When CaVO₂ in R3̄m, no. 166 is calculated with r2SCAN, the formation enthalpy is -2.7 eV/atom.
We ran r2SCAN on Sc₂ZnN in P6₃/mmc, no. 194 and found that its formation enthalpy is -1.1 eV/atom.
When Tb₄RuTe in Pnma, no. 62 is calculated with r2SCAN, the formation enthalpy is -0.7 eV/atom.
When Hg₃ZrSe₂Cl₆ in P2₁/c, no. 14 is calculated with r2SCAN+rVV10, the formation enthalpy is -1.3 eV/atom.
When bismuth triselenide in R3̄m, no. 166 is calculated with HSE06+D3, the formation enthalpy is -0.4 eV/atom. In the lab, it shows a formation enthalpy of -33.5 kcal/mol, or -0.291 eV/atom (298 K, high-temperature calorimetry).
We ran r2SCAN+rVV10 on Sr₄Pt in Cmce, no. 64 and found that its formation enthalpy is -0.4 eV/atom.
When Rh₃Te₂ in Cmcm, no. 63 is calculated with r2SCAN, the formation enthalpy is -0.3 eV/atom.
We ran r2SCAN on AgCdAlTe₃ in I4̄2d, no. 122 and found that its formation enthalpy is -0.5 eV/atom.
We ran r2SCAN on NbCu₂ in P6/mmm, no. 191 and found that its formation enthalpy is 0.0 eV/atom.
When Li2HfP2 in P-3m1 is calculated with r2SCAN+rVV10, the formation enthalpy is -1.1 eV/atom.
We ran r2SCAN on Pd₃Pt₂ in I4/mmm, no. 139 and found that its formation enthalpy is 0.0 eV/atom.
When TaMoBeB in Amm2, no. 38 is calculated with r2SCAN, the formation enthalpy is -0.6 eV/atom.
When Eu₂Ni₂SiC in Immm, no. 71 is calculated with r2SCAN, the formation enthalpy is -0.4 eV/atom.
We ran r2SCANh on Ni3O(OH)4 in Pnma and found that its formation enthalpy is -1.2 eV/atom.
We ran r2SCAN on AuTl3Bi in P42/mnm and found that its formation enthalpy is 0.0 eV/atom.
When CsK(ClO₄)₂ in P2₁/m, no. 11 is calculated with r2SCAN, the formation enthalpy is -0.7 eV/atom.